Simulation summary

At the DFT-r2SCAN level, CuZn$_{14}$Ga$_{3}$Al$_{6}$TaV$_{7}$N$_{32}$ in No. 1 shows an average volume per atom of 11.3 Å³ per atom.
According to r²SCAN+rVV10, the (100) surface of RhBi$_{2}$ intermetallic in No. 2 has a surface energy γ of 0.30 J/m².
According to DFT-r2SCAN, the (112) surface of Cs$_{2}$HfW$_{2}$TeO$_{12}$ in No. 12 has a surface energy γ of 1.00 J/m².
According to r²SCAN, against HSE06's band edges, interstitial H in Mg3ZnS4 in P-43m has a donor CTL below the CB minimum of 1.62 eV, a deepest defect level measured from the nearest band edge of 1.62 eV, an acceptor charge transition level referenced to the VBM of 2.48 eV and a formation energy of interstitial H⁺ with the Fermi level at the valence band maximum of -0.34 eV.
According to DFT-r2SCAN, Ti$_{16}$Os$_{16}$Ir$_{16}$Ga$_{15}$Ge in No. 42 has a ΔH$_{f}$ of -0.69 eV per atom.
At the r²SCAN+rVV10 level, the (01-15) surface of Y$_{2}$Mg$_{2}$Si$_{2}$Te in No. 166 shows a surface energy γ of 0.80 J/m².
According to DFT-r2SCAN, full-Heusler Pd$_{2}$MnSn has a volumetric mass density of 9.84 g cm⁻³, a formation energy ΔE$_{cp}$ relative to the most competing phases of -5 meV/atom, an E$_{coh}$ of 4.20 eV per atom and a Fermi-level density of states of 0.38 per eV per atom.
At the DFT-PBEsol level, RbLa4InTe4 in P2/m shows a shear modulus of 19 GPa and a modulus of elasticity of 48 GPa.
According to r²SCAN+rVV10, Zr$_{6}$HgAl$_{6}$C$_{9}$Sb$_{2}$ in No. 166 has a magnetic moment per atom of 0.00 μB per atom.
At the r²SCAN+rVV10 level, PrAgTe2 in P-421m shows a volumetric mass density of 6.58 g cm⁻³ and a formation energy ΔE$_{cp}$ relative to the most competing phases of 69 meV/atom.
According to DFT-r2SCAN, calcium iridium oxide (CaIr$_{2}$O$_{4}$) in No. 227 has a ΔH$_{f}$ of -1.36 eV per atom.
At the DFT-HSE06 level, TaNBrCl in No. 12 shows a calculated smallest direct band-gap energy E$_{g}$,dir of 3.13 eV and a calculated electronic band gap E$_{g}$ with SOC included of 3.00 eV.
According to DFT-r2SCAN, spinel Li$_{2}$ZnMn$_{3}$O$_{8}$ has a maximum local moment m$_{max}$ of 2.46 μB, a saturation magnetization of 0.78 T and an E(lowest non-FM order) − E(FM) of 2 meV per magnetic atom. As measured, LiZn0.5Mn1.5O4 (alloy, spinel) has an ordered moment of 1.98 μB (powder, for Mn, 1.5 K, neutron diffraction) and a saturation moment per atom of 0.606 μB (4.2 K).
At the DFT-r2SCAN level, the (11-22) surface of CsNbTeO6 in P312 shows a surface energy γ of 0.46 J/m².
At the QSGW with the vertex level, SnGe3(SeO3)8 in R-3 shows a vertex-corrected QSGW band gap of 6.87 eV and a lowest direct QP bandgap (QSGW incl. vertex correction) of 7.04 eV.
According to r²SCAN+U, Ba2LaFe2O6F in P4/nmm has a B$_{0}$ of 121 GPa.
At the r²SCAN+rVV10 level, beta-TiBr3 in P63/mcm shows a volumetric mass density of 4.23 g cm⁻³ and an E$_{coh}$ of 3.78 eV per atom. In experiments on TiBr3 (phase not stated), the density is 4.24 g/cm³ (293 K, pycnometry) and the cohesive energy is 3.41 eV per atom (heats of formation).
At the r²SCAN+rVV10 level, mercury palladium gold fluoride (Hg$_{2}$PdAu$_{2}$F$_{18}$) in No. 147 shows an average volume per atom of 13.8 Å³ per atom.
At the DFT-r2SCAN level, the (112) surface of scandium nickel arsenide (Sc$_{2}$NiAs) in No. 26 (treated as non-magnetic) shows a surface energy γ of 1.37 J/m².
At the DFT-r2SCAN level, CuZn2AlTe4 in I-42m shows a shear modulus of 26 GPa and a modulus of elasticity of 68 GPa.
According to DFT-r2SCAN, the (201) surface of lanthanum(III) molybdate (La$_{2}$Mo$_{3}$O$_{12}$) in No. 113 has a surface energy γ of 0.43 J/m².
According to DFT-r2SCAN, the (20-21) surface of Zr$_{3}$Ru$_{3}$SiP$_{2}$ in No. 189 has a surface energy γ of 2.03 J/m².
According to DFT-r2SCAN, Y2Ir in Pnnm has a volumetric mass density of 7.13 g cm⁻³, a formation energy ΔE$_{cp}$ relative to the most competing phases of 85 meV/atom, an E$_{coh}$ of 5.80 eV per atom and a Fermi-level density of states of 0.58 per eV per atom.
At the DFT-r2SCAN level, the (001) surface of magnesium zinc beryllium telluride (MgZn$_{2}$Be$_{2}$Te$_{5}$) in No. 115 shows a surface energy γ of 0.46 J/m².
According to DFT-r2SCAN, yttrium nickel rhodium arsenide (YNi$_{3}$Rh$_{3}$As$_{4}$) in No. 187 has an average volume per atom of 14.6 Å³ per atom.
According to DFT-r2SCAN, the (001) surface of RuIrSiP in No. 14 has a work function φ of 4.91 eV.
According to r²SCAN+rVV10, the (01-12) surface of yttrium ruthenium telluride (Y$_{2}$RuTe$_{2}$) in No. 164 (remark: perhaps lowered by a distortion) has a surface energy γ of 0.41 J/m².
At the the study of adsorption in HSE06 (starting from r²SCAN's structures) level, the (111) surface of lutetium zinc selenide (Lu$_{2}$ZnSe$_{4}$) in No. 227 (slab: large) shows a HSE06 adsorption energy of CO of -0.63 eV.
At the DFT-r2SCAN level, DyRh2Ge2 in I4/mmm (remark: 4f levels left out) shows a calculated electronic band gap of 0.00 eV.
According to r²SCANh, NaIn$_{7}$V$_{7}$O$_{28}$(ClO$_{4}$) in No. 1 has a ΔH$_{f}$ of -2.04 eV per atom.
At the DFT-r2SCAN level, the (011) surface of lanthanum titanium iridium oxide (La$_{2}$TiIrO$_{6}$) in No. 14 shows a surface energy γ of 0.62 J/m².
According to r²SCAN+rVV10, Ti$_{2}$TaFe$_{6}$AlSi$_{2}$ in No. 71 has a ΔH$_{f}$ of -0.44 eV per atom.